DFT results

| compound | symmetry | system | functional | remark | result | experiment |
|---|---|---|---|---|---|---|
| SnSeS | P2/m | - | r2SCAN+rVV10 with independent particles and r2SCAN+rVV10's gap, where absorption reaches 1 per μm | by direct transitions alone, 0.63 eV above the indirect gap | photon energy at which the absorption coefficient reaches 1 μm⁻¹ 1.70 eV | - |
| PbPdS | P213 | - | r2SCAN+rVV10 | - | formation energy -0.4 eV per atom | - |
| BaHf3S6 | C2/m | wavelength: 633, thickness: 10 | PBEsol, for the best-conducting or the mean polarisation | - | lowest plasmon energy (best-conducting or mean polarization) 1.52 eV | - |
| La2Au2Cd | P4/mbm | - | r2SCAN+rVV10 | - | current spin polarization (I_maj − I_min)/(I_maj + I_min) 0.0 %; root mean square Fermi velocity 4.40 10⁵ m/s; smallest principal value of the plasma frequency tensor 3.79 eV; resistivity–MFP product 15.3 10⁻¹⁶ Ω m²; resistivity times electron mean free path along the axis where the product is smallest 14.0 10⁻¹⁶ Ω m²; ρ_0λ along the worst transport axis 16.0 10⁻¹⁶ Ω m² | - |
| NbOF3 | Imm2 | - | r2SCAN+rVV10 | - | formation energy -3.2 eV per atom | - |
| Cs2CrSnCl6 | P4/mmm | - | r2SCAN+rVV10 | the magnetic order is undecided | net spin moment 0.0 μB per atom | - |
| layered hexagonal AlN | P63/mmc | - | DFT-HSE06 | - | calculated bandgap 4.8 eV | AlN (adamantine, P63mc): band gap = 6.2 eV (300 K) |
| Y2ON | R-3m | - | DFT-r2SCAN | - | formation energy -2.6 eV per atom | - |
| CaIr3B4 | P6_3/m | - | r2SCAN+rVV10 | - | atomic volume 11 Å^3/atom | - |
| V2O5 | Pna21 | - | DFT-r2SCAN | - | net spin moment 0.0 μB per atom | - |
| Mg4HfAl3B4 | P-6m2 | - | r2SCAN, from the optical spectrum | - | intraband plasma energy ħω_p 6.64 eV | - |
| ThGa2 | I4_1/amd | - | DFT-r2SCAN | - | crystallographic density D_x 9.27 g/cm3; energy relative to competing phases -102 meV atom⁻¹; E_coh 4.61 eV per atom; DOS at the Fermi level 0.13 per eV per atom | - |
| ScNbNi2P16 | P312 | - | DFT-r2SCAN | - | net spin moment 0.0 μB per atom | - |
| BiTeAt | P-3m1 | - | rev-vdW-DF2 | - | crystallographic density D_x 7.66 g/cm3; energy relative to competing phases -28 meV atom⁻¹ | - |
| Ca3MgSi2 | P2_1/m | - | r2SCAN+rVV10 | - | crystallographic density D_x 2.22 g/cm3; E_coh 3.53 eV per atom | - |
| SnBrF3 | P4/nmm | - | DFT-HSE06 | - | calculated minimum direct band gap 2.74 eV | - |
| ZrPtGe | F-43m | temperature: 300 | DFT-r2SCAN | - | largest principal value of the r2SCAN BTE lattice thermal conductivity tensor at 300 K 14.24 W/m-K; lattice thermal conductivity along the least conductive direction at 300 K (BTE, r2SCAN) 14.24 W/m-K; max-to-min anisotropy ratio of the phonon thermal conductivity at 300 K from r²SCAN BTE calculations 1.00; κ_L (avg., isotopically pure, 300 K, r2SCAN-BTE) 14.93 W/m-K; r2SCAN BTE mode-averaged phonon linewidth normalized by frequency at 300 K 0.5 %; fraction of the phonon thermal conductivity carried by interband tunneling at 300 K (r2SCAN BTE) 1 % | - |
| LaCd2SbO6 | R3 | - | a calculation of effective masses (r2SCAN on HSE06's structure, without spin-orbit coupling) | - | minimum eigenvalue of the hole effective-mass tensor 2.67 m₀; effective hole mass m_h* along the direction of largest mass 6.80 m₀; energy separation to the next band at the valence band maximum 0.22 eV; smallest vertical gap to the next band up among states near the conduction band edge 2.66 eV; smallest separation ΔE_min to the next band for near-edge hole states 0.00 eV | - |
| YbCu5 | P6/mmm | - | DFT-r2SCAN | - | intrinsic resistivity at 300 K 7 micro-ohm cm | - |
| Rb2SbClF4 | Cmcm | - | DFT-HSE06 | - | calculated bandgap 5.4 eV | - |
| AuGaAl | F-43m | - | DFT-PBEsol | - | formation energy -0.3 eV per atom | - |
| CsTiCuAs2 | I-4m2 | non-spin-polarized | DFT-r2SCAN | - | formation energy -0.8 eV per atom | - |
| ScCrC2 | P6_3/mmc | - | DFT-r2SCAN | - | spectral bandwidth of optical hyperbolicity 0.00 eV; metric chroma (C*) 10; perceptual lightness L* 71; red–green coordinate a* 10; b* (yellowness/blueness) 4; lowest plasma energy E_p over electric-field directions 2.77 eV | - |
| Lu3In3SiF22 | Fm-3m | - | DFT-r2SCAN | - | crystallographic density D_x 4.61 g/cm3; energy relative to competing phases 32 meV atom⁻¹; E_coh 5.03 eV per atom | - |
| Y6MoO12 | R-3 | - | DFT-HSE06 | - | calculated bandgap 3.6 eV | - |
| BaAu4Sb2 | R-3m | - | r2SCAN+rVV10 | - | net spin moment 0.0 μB per atom | - |
| K2SnF6 | P-31c | - | PBE0 | - | formation energy -2.9 eV per atom | - |
| NaTa(BO3)2 | R-3 | - | DFT-r2SCAN | - | atomic volume 11 Å^3/atom | - |
| ZnSnS2 | Pnma | - | DFT-r2SCAN | - | atomic volume 23 Å^3/atom | - |
| otavite (CdCO3) | R-3c | - | DFT-HSE06 | - | net spin moment 0.0 μB per atom | - |
| BiGaO3 | R3c | - | DFT-r2SCAN | - | crystallographic density D_x 8.95 g/cm3; energy relative to competing phases 51 meV atom⁻¹; E_coh 4.38 eV per atom | - |
| LiAlCl4 | I41/a | - | DFT (LDA) | - | absorption length at 30.4 nm (TDDFT) 447.1 nm; absorption length at 58.4 nm (TDDFT) 12.6 nm; 30.4 nm reflectivity calculated with time-dependent DFT 0.25 %; 58.4 nm reflectivity calculated with time-dependent DFT 7.9 %; 1/e absorption depth at 30.4 nm normalised to that at 58.4 nm 35.5 | - |